{"formula": "trigonal ZnGaAlAs2Se", "sg": "P3m1, No. 156", "case": "(11-20)-oriented surface", "xc": "r²SCAN", "E_surf [J/m²]": 0.7}